compound, space group, functional, result
Ti2Mn2IrPtAl2, P-4m2, r2SCAN, Ti–Ir nearest-neighbor distance 2.58 Å; Ti–Mn nearest-neighbor distance 2.58 Å; Mn–Al nearest-neighbor distance 2.60 Å; Pt–Al nearest-neighbor distance 2.67 Å
cubic ZnCu4La, F-43m, r2SCAN, shortest Cu–Cu bond length 2.50 Å; Cu–Zn nearest-neighbor distance 2.99 Å; La–Cu nearest-neighbor distance 3.00 Å
monoclinic ErRbP2Se7, C2, r2SCAN+rVV10, P–Se nearest-neighbor distance 2.18 Å; Er–Se nearest-neighbor distance 2.80 Å; Rb–Se nearest-neighbor distance 3.47 Å
monoclinic In9Ni13, C2/m, r2SCAN, Ni–In nearest-neighbor distance 2.51 Å; shortest Ni–Ni bond length 2.60 Å
Ba8Au2Zn, P1, r2SCAN, Ba–Au nearest-neighbor distance 3.22 Å; Ba–Zn nearest-neighbor distance 3.31 Å
hexagonal Ga3Ag6La2, P-62m, r2SCAN, Ag–Ga nearest-neighbor distance 2.60 Å; La–Ag nearest-neighbor distance 3.25 Å
tetragonal CuRh2Y3, P4/mmm, r2SCAN, Y–Rh nearest-neighbor distance 2.95 Å; Y–Cu nearest-neighbor distance 3.00 Å
monoclinic NpPbK2S4, P2/m, r2SCAN+rVV10, Np–S nearest-neighbor distance 2.67 Å; Pb–S nearest-neighbor distance 2.94 Å; K–S nearest-neighbor distance 3.10 Å